Simulation summary

According to HISS, C2H4O2SSe (space group Pc) has a calculated band gap of 4.97 eV. At the r2SCAN meta-GGA level, Ca8CoNi3 (space group Pm) shows a formation energy of -0.03 eV/atom. At the HSE06 hybrid DFT level, HfSn2TiS8 (space group C2/m) (+3.6% biaxial strain in the (001) plane) shows a longest distance from Ti to its first shell of neighbours of 2.520 Å and a strain normal to the (001) plane of -1.522 %. At the HSE12 level, Mg2Hg2SSe3 (space group P3m1) (on the lattice of Mg2Cd2SSe3) shows a calculated band gap of 1.30 eV.